Mg3P4Sb2 in #215, neutral Mg vacancy, 36-atom cell by r²SCAN → mean outward displacement of first-shell atoms from the defect site 0.392 Å, maximum atomic displacement in the host lattice 0.921 Å
Na2NbO6Sb in #146, neutral Sb-on-Nb antisite, 40-atom cell by GGA-PBE → mean outward displacement of first-shell atoms from the defect site 0.018 Å, maximum atomic displacement in the host lattice 0.082 Å
CdO4SiZn in #24, neutral Si-on-Cd antisite, 28-atom cell by GGA-PBEsol → mean outward displacement of first-shell atoms from the defect site -0.400 Å, maximum atomic displacement in the host lattice 0.608 Å
CdMg3O6Zn2 in #156, neutral Mg vacancy (site 2 of 3), 36-atom cell by r²SCAN → mean outward displacement of first-shell atoms from the defect site 0.256 Å, maximum atomic displacement in the host lattice 0.356 Å
C2NbSi in #186, neutral Nb vacancy, 32-atom cell by r²SCAN → mean outward displacement of first-shell atoms from the defect site 0.113 Å, maximum atomic displacement in the host lattice 0.329 Å
stishovite (O2Si), neutral O vacancy, 24-atom cell by LDA → mean outward displacement of first-shell atoms from the defect site -0.052 Å, maximum atomic displacement in the host lattice 0.078 Å
Hf2O8TiV in #1, neutral O vacancy (next to 2 Hf and 1 V), 36-atom cell by r²SCAN → mean outward displacement of first-shell atoms from the defect site 0.004 Å, maximum atomic displacement in the host lattice 0.230 Å
MgS4Zn3 in #156, neutral S vacancy (site 1 of 4), 32-atom cell by GGA-PBEsol → mean outward displacement of first-shell atoms from the defect site -0.206 Å, maximum atomic displacement in the host lattice 0.640 Å
BaIPSr in #160, neutral Sr-on-Ba antisite, 28-atom cell by GGA-PBEsol → mean outward displacement of first-shell atoms from the defect site -0.039 Å, maximum atomic displacement in the host lattice 0.106 Å
Ga4PAsSb2 in P3m1, neutral As-on-Sb antisite (site 2 of 2), 32-atom cell by GGA-PBEsol → mean outward displacement of first-shell atoms from the defect site -0.122 Å, maximum atomic displacement in the host lattice 0.190 Å
N4S3SeTa4 in #107, neutral S vacancy (next to 4 N, 2 S, 2 Se and 5 Ta), 24-atom cell by GGA-PBEsol → mean outward displacement of first-shell atoms from the defect site -0.055 Å, maximum atomic displacement in the host lattice 0.218 Å
GaO6Sc3 in #148, neutral Ga vacancy, 40-atom cell by r²SCAN → mean outward displacement of first-shell atoms from the defect site 0.122 Å, maximum atomic displacement in the host lattice 0.138 Å
MoSSe in #156, neutral Se vacancy (site 4 of 4), 36-atom cell by PBE+D3(BJ) → mean outward displacement of first-shell atoms from the defect site -0.030 Å, maximum atomic displacement in the host lattice 0.043 Å
Mg4O7Zn3 in #8, neutral O vacancy (site 1 of 7), 28-atom cell by GGA-PBEsol → mean outward displacement of first-shell atoms from the defect site -0.090 Å, maximum atomic displacement in the host lattice 0.439 Å
Ge2Sn3 in C2/m, neutral Sn vacancy (next to 4 Sn), 30-atom cell by r²SCAN → mean outward displacement of first-shell atoms from the defect site -0.505 Å, maximum atomic displacement in the host lattice 0.612 Å
BaGa4Se7 in Pc, neutral Ga vacancy (site 1 of 4), 24-atom cell by r²SCAN → mean outward displacement of first-shell atoms from the defect site -0.320 Å, maximum atomic displacement in the host lattice 0.884 Å
HfO4Si in #65, neutral O vacancy (next to 1 Hf and 2 Si), 24-atom cell by GGA-PBEsol → mean outward displacement of first-shell atoms from the defect site 0.319 Å, maximum atomic displacement in the host lattice 0.350 Å
tetragonal CsAuCl3 perovskite in I4/mmm, neutral Cl vacancy (site 1 of 2), 30-atom cell by GGA-PBEsol → mean outward displacement of first-shell atoms from the defect site 0.004 Å, maximum atomic displacement in the host lattice 0.526 Å
CoSSb in #198, neutral S-on-Sb antisite, 24-atom cell by GGA-PBEsol → mean outward displacement of first-shell atoms from the defect site -0.163 Å, maximum atomic displacement in the host lattice 0.198 Å
AlInN2 in #31, neutral Al-on-In antisite, 32-atom cell by GGA-PBE → mean outward displacement of first-shell atoms from the defect site -0.212 Å, maximum atomic displacement in the host lattice 0.240 Å
C3GeSi3Sn in #25, neutral C vacancy (3-fold site), 32-atom cell by GGA-PBE → mean outward displacement of first-shell atoms from the defect site 0.059 Å, maximum atomic displacement in the host lattice 0.247 Å
Al3GaIn2P6 in #8, neutral Al vacancy (site 1 of 2), 36-atom cell by GGA-PBE → mean outward displacement of first-shell atoms from the defect site -0.022 Å, maximum atomic displacement in the host lattice 0.304 Å
GeN8Si5 in #82, neutral N vacancy (next to 1 Ge and 2 Si), 28-atom cell by GGA-PBEsol → mean outward displacement of first-shell atoms from the defect site -0.092 Å, maximum atomic displacement in the host lattice 0.339 Å
CGe2Si3 in #156, neutral Ge vacancy (site 2 of 2), 24-atom cell by GGA-PBEsol → mean outward displacement of first-shell atoms from the defect site -0.483 Å, maximum atomic displacement in the host lattice 0.501 Å